DFT-HSE06 predicts that a Zn atom (bonded to 4 O at 1.83 to 2.08 Å; 4.0 Å from the defect's centre; 2.4 Å into the amorphous InGaZnO4 from the interface) at C on O's site with added H (charge +7; 4.6 Å into the amorphous InGaZnO4 from the interface) in a stack of a-Al2O3-coated a-InGaZnO4 (remark: one small model of the interface; includes a wider rearrangement of the stack; an unsure alignment; atoms move off their sites) has a ground-state IAO charge of Zn of 1.52 e.